(110) cleavage through a layer of interstitial H in Cu in Fm-3m, #225 (2.77 H atoms/nm² (1 per 4 primitive surface cells), charge-neutral supercell, cleaved between atomic layers 1.26 Å apart) was studied in r2SCAN, where its change in the relaxed work of separation per H atom (its segregation energy from the crystal to the new surface, negative if it embrittles) equals -0.69 eV and its relative change in the relaxed work of separation (from the pure crystal's) equals -8.3 %.

Within LAK on r²SCAN geometries, an H atom (of a hydroxyl; nearest O at 0.995 and 1.63 Å; its O has Ga at 1.90 Å (which has 4 O), Ga at 1.96 Å (4 O)) at an O vacancy holding two H (charge +2; as one H on metal and a hydroxyl; the missing O was bonded to 2 In and 1 Ga; nearest metals Ga at 1.9 Å, In at 2.1 Å, In at 2.2 Å, Ga at 3.2 Å and Ga at 3.2 Å) in amorphous multicomponent oxide with In, Ga and Zn cations in a mole ratio of 1:3:2 (remark: such values missed their lab check, which had only other elements; a learned potential made the glass) is found to have a quadrupole coupling C_Q of ²H of 0.200 MHz and a field-gradient asymmetry η of 0.10.

Within r²SCAN with HSE06 band edges + a polaron self-interaction correction, Zr on the Ta site (Zr(Ta)) in B-Ta2O5 (remark: a charge may not be stable; this method missed its lab check on levels) is found to have a zero phonon line (electron capture at charge 0) of 3.92 eV, a relaxation energy (electron capture at charge 0) of 1.20 eV, a mean phonon energy (electron capture at charge 0) of 54 meV, a lower bound on the Huang Rhys factor (electron capture at charge 0) of 22.1, a classical barrier to nonradiative capture (electron capture at charge 0) of 1.54 eV and an emission width at 300 K (electron capture at charge 0) of 0.68 eV.

Within ωB97M-V//r²SCAN+rVV10, the reaction Zn* + 2 F* + Hhfac(g) → ZnF(hfac)(g) + HF(g) at the added Zn atom (originally bonded to 5 F) on ZnF2(110) with one added ZnF2 unit (1.65 nm² cell) (remark: r2SCAN+rVV10 missed its lab check on which materials etch) is found to have an overall reaction energy per atom removed of 1.87 eV.

the aqueous cleavage of the Si-N bond of Si(NH2)2F-NHSiH3 (a cluster model of silicon nitride) by F⁻ with NH4⁺ (3 further explicit waters, etchant at 1 mol/L, its parts already together, associative path) was studied in LC-ωPBE-D3(BJ)/SMD//B3LYP-D4 (remark: this method missed its lab check; the change with temperature is unreliable; probably overstates the barrier, as another protonated group would leave first; ωB97M-V's Si-N barriers are far below those from measured etch rates), where its log10 of the Eyring rate per bond in s⁻¹ (80 °C, 1 mol/L of preassociated etchant) equals 6.2.

an O vacancy with added H near the interface of amorphous SiO2 on amorphous InGaZnO4 (model 2) (1.2 Å into the amorphous InGaZnO4 from interface 1) was studied in HSE06 (remark: one site in one model; the defect moves or rebonds away from this site; a nearby site is lower; a lower structure may be missing; the passivant doesn't stay bonded at the defect; binding against interstitial H probably comes from the glass's unlike sites, not an attraction; an unsure charge correction; its depth differs with its charge; not checked against measurements), where its binding energy (positive if bound) relative to interstitial H 5.0 Å into the amorphous InGaZnO4 (Fermi level at mid-gap of amorphous InGaZnO4) equals 0.88 eV.

the second transition state in the aqueous cleavage of the Si-N bond of Si(OH)2-NH in the ring Si(OH)2NH(SiH2NH)2 (a cluster model of silicon nitride) by HF (3 further explicit waters, etchant at 1 mol/L, associative path; at this point: Si-N breaks) was studied in ωB97M-V/SMD//B3LYP-D4, where its Si-N Wiberg bond order (bond to the leaving group) equals 0.20, its intrinsic atomic orbital charge on the central Si equals 1.89 e and its intrinsic atomic orbital charge on the leaving N equals -0.98 e.

the reaction N(CH3)2* → CH3NCH2* + H* on Co/Si-terminated CoSi(100) was studied in rev-vdW-DF2, where its C-H distance in the transition state (breaking bond) equals 1.67 Å, its magnitude of the transition state's imaginary frequency (rigid slab) equals 692 cm-1, its net Bader charge on the adsorbate in the transition state equals -0.57 e and its zero-point correction to the forward barrier equals -0.14 eV.

Within r2SCAN, an O atom (bonded to 1 In and 3 Zn; 2.82 Å from the defect) at interstitial H (charge +1; as a hydroxyl; nearest metals Zn at 2.4 Å, Zn at 2.4 Å, Zn at 2.4 Å, Ga at 2.4 Å and In at 2.7 Å) in low-density amorphous structure of InGaZnO4 at 5.53 grams per cubic centimetre (remark: such values missed their lab check; a learned potential made the glass) is found to have a quadrupole coupling C_Q of ¹⁷O of 3.56 MHz and a field-gradient asymmetry η of 0.55.

Tetrakis(dimethylamido)titanium adsorbed on a full inhibitor layer of acetic acid (bound by AcOH → C2H3O2* + ½ H2; 7.6 per nm²) on Ru(0001) (clean surface) (1.57 nm² surface unit cell) was studied in transition-state theory on optB88-vdW//r²SCAN+rVV10 (remark: not checked against measurements; with estimated vibrations), where its log10 of the rate constant of molecular desorption in s⁻¹ (150 °C) equals 11.2 and its log10 of the rate constant of molecular desorption in s⁻¹ (250 °C) equals 12.7.

the gas-phase electron-impact dissociative ionization e + SnOF → SnO⁺ + F + 2e was studied in PBE0-D3(BJ)//ωB97X-D3(BJ) (remark: not checked against measurements), where its thermochemical threshold energy at 0 K equals 12.50 eV.

N on the O site (N(O)) in ferroelectric orthorhombic HfO2 (4a Wyckoff site, 3 Hf + 1 O neighbours at a mean 2.21 Å, growth conditions most favourable to the defect, Δμ_N = -1.03 eV, Δμ_O = -4.07 eV) was studied in r²SCAN with HSE06 band edges (remark: not checked against measurements), where its formation energy with Fermi level at valence band top (charge +4) equals -2.99 eV, its formation energy with Fermi level at valence band top (charge +3) equals -2.20 eV, its formation energy with Fermi level at valence band top (charge +2) equals -0.91 eV, its formation energy with Fermi level at valence band top (charge +1) equals 0.71 eV, its formation energy with Fermi level at valence band top (charge 0) equals 2.25 eV and its formation energy with Fermi level at valence band top (charge -1) equals 4.57 eV.

SiH2OCH(CH2N(CH3)2)(CH3)* → dmap* + SiH2* on Si-terminated NiSi2(111) (dmap: 1-dimethylamino-2-propoxide) was studied in optB88-vdW//rev-vdW-DF2 (remark: the same calculation in rev-vdW-DF2 missed its lab check), where its activation barrier from the adsorbed reactant equals 0.85 eV.

I in place of one Co atom in the top plane of the ferromagnetic Co(0001) surface (I displaced from the lattice site after relaxation) was studied in r²SCAN+rVV10 on rescaled rev-vdW-DF2 geometries (remark: the same calculation in rev-vdW-DF2 missed its lab check on pure metals), where its substitution energy (I taken from gaseous HI minus ½ H2, Co returned to ferromagnetic solid Co) equals -1.35 eV and its segregation energy (from the like site 4.0 Å deep, negative if this site is favored) equals -4.63 eV.

A surface Ru atom (bonded to 6 Al and 4 Ru, and to O of the adsorbate; 0.1 Å above the adsorbate-free surface's top heavy atom; one of 2 alike) beside reacted W(CO)6 (split into C4O4W (on Al and Ru) and 2 × CO (on Ru)) on bare RuAl (110) substrate (at a coverage of 1.00/nm²) was studied in r²SCAN on r²SCAN+rVV10 geometries (remark: other products may be lower), where its Bader charge of Ru (ground state) equals -1.51 e and its Bader charge of Ru (with the core hole, counting its charge) equals -1.38 e.

Within r²SCAN+rVV10, a free-standing Hf0.5Zr0.5O2 slab (parent phase: polar orthorhombic Pca21, orientation: (011), cation layers: 8) (spontaneous polarization along c, Hf and Zr on alternating atomic planes, positive surface decorated with F⁻ and negative surface with H⁺, each at 1 per 37 Å²) (remark: not checked against measurements) is found to have a mean bond length in cation layer 1 (counted from the polarization's positive face) of 2.075 Å, a mean bond length in cation layer 2 (counted from the polarization's positive face) of 2.134 Å, a mean bond length in cation layer 3 (counted from the polarization's positive face) of 2.143 Å, a mean bond length in cation layer 4 (counted from the polarization's positive face) of 2.140 Å, a mean bond length in cation layer 5 (counted from the polarization's positive face) of 2.138 Å and a mean bond length in cation layer 6 (counted from the polarization's positive face) of 2.137 Å.

Within HISS, the N_O defect in a-Ga-Zn-O (Ga/Zn = 5/1) (O site, pre-defect bonds 1.90/1.92 Å to Ga and 2.01/2.12 Å to Zn, EF = EC, vs. ½N2 and ½O2) (remark: a learned potential made the glass; not checked against measurements, and a related check on crystals missed; one site in one model) is found to have a formation energy (charge +1) of 6.77 eV and a formation energy (charge -1) of 2.86 eV.

Within RPBE//rev-vdW-DF2, the step RhCl3(ad) + Al(ad) → RhCl2(ad) + AlCl(ad) on the Al/Rh termination of RhAl(110) (remark: this method puts whole depositions too far uphill) is found to have a reaction energy (each species adsorbed separately) of -2.14 eV.

Within PBEsol on rescaled r²SCAN geometries, a free-standing 0.41 nm thick (110) film of RuSi in Pm-3m (2 atomic layers, 300 K, current along [001]) (remark: not checked against measurements) is found to have a ballistic conductance per width (Fermi level shifted by -0.2 eV) of 5.58 G₀/nm, a ballistic conductance per width (Fermi level shifted by -0.1 eV) of 5.33 G₀/nm, a ballistic conductance per width (Fermi level shifted by +0.1 eV) of 5.24 G₀/nm and a ballistic conductance per width (Fermi level shifted by +0.2 eV) of 4.96 G₀/nm.

the reaction Ti(N(CH3)2)* + H* → Ti* + HN(CH3)2* on Al-terminated Al3Ti(110) was studied in RPBE//rev-vdW-DF2 (remark: this method puts whole depositions too far uphill; the program warned about an electronic state), where its reaction energy (each species adsorbed separately) equals 0.29 eV.

The etch step (*Ge)(*GeH)(*Si)Si(OH) + H2O(g) + H2O(g) → (*Ge)(*Si)Si(OH)2 + *GeH2 + H2O(g) (H2O breaking the Si-Ge dimer bond, with a second H2O as the proton's relay) on Si0.5Ge0.5(100) fully covered by OH–Si–Ge–H dimers, with the adsorbates on alternating sides of the row (reacting Si initially bonded to O (1.66 Å), Si (2.36 Å), Ge (2.40 Å) and Ge (2.46 Å), breaking the 2.46 Å bond, cell area 1.22 nm²) was studied in rev-vdW-DF2//r²SCAN+rVV10 (remark: not checked against measurements; one random arrangement of the alloy), where its co-adsorption energy of both molecules before reaction (negative if bound) equals -1.23 eV, its reaction energy (from the separated reactants to the separated products) equals -0.95 eV, its reaction energy (from the separated reactants to the adsorbed products, before desorption) equals -1.54 eV and its desorption energy of the gaseous product equals 0.59 eV.

P42/nmc ZrO2 containing 6.25 cation% Al, 6.25 cation% Y and compensating vacancies on 3.12% of O sites (stress-free, Zr28Al2Y2O62 SQS supercell, one configuration) was studied in r2SCAN (remark: not checked against measurements; the tetragonal cell is distorted, and is tetragonal only on average), where its mean optical permittivity equals 4.88.

Within r²SCAN+rVV10, the reaction O-H* + O-AlMe2* → (O)2AlMe* + CH4 (later ligand exchange; following O-H* + AlMe3 → O-AlMe2* + CH4; the grafted Al is bonded to one O and one OH of the surface) on OH-terminated amorphous SiO2 (4.1 OH/nm²) (surface cell area 1.45 nm²) (remark: this method missed its lab check on barriers; a higher saddle may lie on the way; one patch of a glass that a learned potential made) is found to have an activation barrier of 0.57 eV and a reverse barrier (from the adsorbed products) of 1.59 eV.

Within r²SCAN+rVV10//rev-vdW-DF2, the surface dissociation step N2H4(ad) → 2 NH2(ad) on nickel(111) (remark: the same calculation in rev-vdW-DF2 missed its lab check) is found to have an activation barrier from the adsorbed reactant of 0.63 eV and an energy of the transition state relative to the gas-phase reactant of -0.83 eV.

Within G₀W₀@r²SCAN + r²SCAN relaxation energies, P on the Al site (P(Al)) in corundum (Al2O3) (remark: the host's gap may be too narrow; not converged with the cell's size; not checked against measurements) is found to have a transition level above valence band (+2/0) of 5.47 eV, a transition level above valence band (0/-1) of 7.13 eV and a transition level above valence band (-1/-2) of 6.98 eV.

Within PBEsol on r²SCAN+rVV10 geometries, a freestanding (-111)-oriented monoclinic HfO2 (P21/c) thin film with a thickness of 6 cation layers (bare, doped with 1 Ta for Hf and 1 N for O per 44 Å² cell, dopants in the middle layers) (remark: not checked against measurements) is found to have a solution energy (taking up monoclinic TaON and giving off monoclinic HfO2) of 0.506 eV per Ta and a magnitude of the change on doping in the vacuum-level step of 0.13 eV.

The reaction BuSH → SBu* + H* (by S-H scission; BuSH = butanethiol) on Co native oxide surface model: wurtzite CoO(0001), 5.7 OH/nm², all bridging (supercell area 1.40 nm², p_gas = 10 Pa) was studied in transition-state theory on rev-vdW-DF2//r²SCAN+rVV10 (remark: this method missed its lab check on sticking probabilities; a lower path may exist; an unconfirmed saddle; includes a rearrangement of the surface; the product can fall back, so it assumes a further step that takes 1 s; this method nearly closes the oxide's gap; with estimated vibrations), where its log10 of the net rate per site in s⁻¹, ignoring competing reactions (150 °C) equals 2.8, its log10 of the net rate per site in s⁻¹, ignoring competing reactions (250 °C) equals -0.4, its log10 of the net rate per site in s⁻¹, ignoring competing reactions (350 °C) equals -2.6 and its log10 of the net rate per site in s⁻¹, ignoring competing reactions (450 °C) equals -4.1.

Within HISS, interstitial Cl in amorphous In-Ga-Zn oxide (In:Ga:Zn = 2:1:1) (Fermi level at the conduction band minimum, against ½Cl2) (remark: a learned potential made the glass; not checked against measurements) is found to have a standard deviation over sites of the formation energy (charge -1) of 0.68 eV.

An Al atom (in C2H6Al; bonded to 2 C, and to 2 F of the surface) of reacted AlMe3 (split into C2H6AlF (with F from the slab, on F) and CH3 (on Si)) on F-terminated Si(100)-(2×1) (one F per dimer atom) (at a coverage of 0.85/nm²) was studied in PBEsol ΔSCF on r²SCAN+rVV10 geometries (remark: its lab check passed, but had no case like this; its calibration, in a metal, may not carry over; other products may be lower), where its core-level Al 2p3/2 binding energy (from the vacuum level of the adsorbate-free surface, calibrated to one measured line) equals 79.52 eV.

Ba3Sn5 in Cmcm (r2SCAN structure, axes b < a < c) was studied in r²SCAN with spin–orbit coupling, where its ballistic conductance per area (across the (111) plane) equals 0.178 ×10¹⁵ S/m².

Within scalar-relativistic r²SCAN, a free pair of neutral molybdenum and rhenium atoms (lowest potential curve found, separated-atom asymptote set to zero) (remark: not checked against measurements; lacks spin-orbit coupling, which matters here) is found to have an interaction energy (1.8 Å apart) of -1.355 eV and an interaction energy (2 Å apart) of -2.657 eV.

B2 ScAl in Pm-3m was studied in r2SCAN (remark: not checked against measurements), where its squared Drude plasma energy equals 13.4 eV².